With r2SCAN, we obtain for Cu-doped Σ13 (314̄0)[0001] symmetric tilt grain boundary in hcp Ru (solute coverage of one atom per 0.83 nm²) (remark: this method missed its lab check) a segregation energy from a substitutional site in bulk Ru (negative if bound) (most stable site) of -0.72 eV.